Computed values

Q: What does r2SCAN-D4//ωB97X-D3(BJ) give for the gas-phase dissociative ionization e⁻ + Rh(Me-amd)(CO) → Rh(Me-amd)⁺ + CO + 2 e⁻ (Me-amd: N,N'-dimethylacetamidinato) (remark: not checked against measurements)?
A: The minimum energy thermochemically required for the reaction at 0 K is 8.90 eV.

Q: What does PBE0-D3(BJ)//ωB97X-D3(BJ) give for the gas-phase ion-pair formation e⁻ + BuPO3H2 → CH2CH2P(O)(OH)2⁻ (rearranged) + C2H5⁺ + e⁻ (parent molecule: butylphosphonic acid) (remark: not checked against measurements)?
A: The minimum energy thermochemically required for the reaction at 0 K is 8.49 eV.

Task: estimate the r2SCAN-D4//ωB97X-D3(BJ) result for the gas-phase ion-pair dissociation e⁻ + TiHF2 → TiF2⁺ + H⁻ + e⁻ (remark: not checked against measurements).
Answer: minimum energy thermochemically required for the reaction at 0 K 9.95 eV

Task: estimate the r2SCAN-D4//ωB97X-D3(BJ) result for the gas-phase ion-pair formation e⁻ + CuHF → CuH⁺ + F⁻ + e⁻ (remark: not checked against measurements).
Answer: minimum energy thermochemically required for the reaction at 0 K 9.69 eV